clean W(110), surface W atom (bonded to 10 W, and to C of the adsorbate; level with the adsorbate-free surface's top heavy atom; one of 3 alike) beside the adsorbed product of the step AlMe* → Al* + Me* (earlier: AlMe3 monomer dissociates at its bond to Me, then the fragment gives Me to the face), adsorbed at an areal density of 0.88/nm²; RPBE ΔSCF on r2SCAN+rVV10 geometries (remark: its lab check passed, but had no case like this; the product may have lower forms); W 4f7/2 core-level binding energy (CLBE, Fermi-level reference, aligned to one measured peak) 31.20 eV; tungsten 4f7/2 core-electron binding energy shift (ΔCEBE) from the same level in the substrate -0.20 eV